Simulation summary

Formula, Case, Method, Remark, Result
N diffusion along the coincidence interface between Cu (111) and Ti (0001), "4:3 lattice match, 30° rotation, strains of -0.6% and -0.6% in Ti", r2SCAN meta-GGA, "this method missed its lab check; an idealized interface; metastable, as the host can rebuild around the defect; the defect probably lies lower away from the interface", segregation energy from its most stable site in bulk Cu (negative if bound) -3.77 eV
P interface diffusion at the Cu(111) ∥ β-Si₃N₄(0001) CSL interface, "9:1 heterointerface supercell, azimuthal angle 0°, misfit strain of -0.3% and -0.3% accommodated in Si₃N₄", DFT (PBEsol), the same calculation in r2SCAN missed its lab check; an idealized interface, segregation energy from its most stable site in bulk Cu (negative if bound) -0.47 eV
N at the Σ9 (111)/(-1-15)[1-10] asymmetric tilt grain boundary in fcc Cu, 1.0 solute atoms per nm², r2SCAN meta-GGA, this method missed its lab check; a lower structure may exist, segregation energy from its most stable site in bulk Cu (negative if bound) (most stable site) -0.51 eV
Zn diffusion along the Cu(111)/Si-terminated 3C-SiC(111) coincidence interface, "13:9 heterointerface supercell, azimuthal angle 13.9°, misfit strain of -1.4% and -1.4% accommodated in SiC", r2SCAN meta-GGA, this method missed its lab check; an idealized interface, segregation energy from its most stable site in bulk Cu (negative if bound) 0.00 eV